corundum (Al₂O₃), complex formed by aluminum-site yttrium and a vacancy on the aluminum sublattice (Y_Al–V_Al), charge 0, spin 1/2, about C1 symmetry, nucleus: O with 3 Al at 1.77 to 1.83 Å, 2.7 Å from the atom with the most spin by HSE06 hybrid DFT (remark: a lower, rearranged state exists) -> spin-up minus spin-down p occupation in the atom's PAW sphere 0.020 electrons
monoclinic HfO2 in P21/c, Mg on Hf's site next to Y on Hf's site, charge 0, spin 1/2, about C1 symmetry, nucleus: O with 3 Hf at 2.06 to 2.12 Å, 2.56 Å from the atom with the most spin by HSE06 hybrid DFT -> spin-up minus spin-down p occupation in the atom's PAW sphere 0.041 electrons
2H-AlN, aluminum-site palladium (Pd_Al), charge +1, spin 1, about C3v symmetry, nucleus: N with 3 Al at 1.88 to 1.91 Å and 1 Pd at 2.04 Å, 2.04 Å from the atom with the most spin, mean of 3 alike by HSE06 hybrid DFT -> spin-up minus spin-down p occupation in the atom's PAW sphere 0.225 electrons
β-Ga₂O₃ in C2/m, complex formed by gallium-site lithium and gallium-site zirconium (Li_Ga–Zr_Ga), charge 0, spin 1/2, on the Ga site with 4 O at a mean 1.84 Å and the Ga site with 6 O at a mean 2.00 Å, about C1 symmetry, nucleus: O with 2 Ga at 1.89 to 2.00 Å and 1 Li at 1.94 Å, with the most spin by HSE06 hybrid DFT -> spin-up minus spin-down p occupation in the atom's PAW sphere 0.669 electrons
β-Si₃N₄ in P6₃/m, complex formed by silicon-site aluminum and silicon-site magnesium (Al_Si–Mg_Si), charge 0, spin 1/2, about C1 symmetry, nucleus: N with 3 Si at 1.72 to 1.73 Å, 2.74 Å from the atom with the most spin by HSE06 hybrid DFT -> spin-up minus spin-down p occupation in the atom's PAW sphere 0.027 electrons
monoclinic ZrO2 in P21/c, F on O's site next to Sr on Zr's site, charge 0, spin 1/2, on the O site with 3 Zr at a mean 2.09 Å, about C1 symmetry, nucleus: O with 1 O at 2.09 Å and 4 Zr at 2.21 to 2.44 Å, 2.09 Å from the atom with the most spin by HSE06 hybrid DFT (remark: this charge is never the stable one) -> spin-up minus spin-down p occupation in the atom's PAW sphere 0.355 electrons
α-quartz SiO₂, complex formed by silicon-site gallium and oxygen-site sulfur (Ga_Si–S_O), charge +2, spin 1/2, about C1 symmetry, nucleus: O with 2 Si at 1.62 Å, 2.86 Å from the atom with the most spin by HSE06 hybrid DFT -> spin-up minus spin-down p occupation in the atom's PAW sphere 0.019 electrons